DFT results

formula; symmetry; case; method; result
Ca₅AuZn₂; No. 140; (0 0 1) surface, terminated by Au over 2 Ca and, on the other side, terminated by 2 Ca over CaZn₂; DFT (r2SCAN); "average surface energy of the two slab faces 0.68 J m-2; mean direction-averaged surface stress (tensile positive) -1.5 N/m"
Y0.75Bi0.25F3; Pnma; random alloy; DFT (r2SCAN); E_f -4.0 eV per atom